Computed values

PBEsol predicts that random substitution of silicon by antimony in TiSi2 (Fddd, No. 70) (4% of Si sites, equivalent to 2.9 per 100 total lattice sites) has a d_min(Sb–Sb) of 2.78 Å, a minimum interatomic distance r_min for Sb-Ti pairs of 2.58 Å, a minimum interatomic distance r_min for Sb-Si pairs of 2.57 Å, a d_min(Ti–Ti) of 3.05 Å, a minimum interatomic distance r_min for Ti-Si pairs of 2.49 Å and a d_min(Si–Si) of 2.42 Å.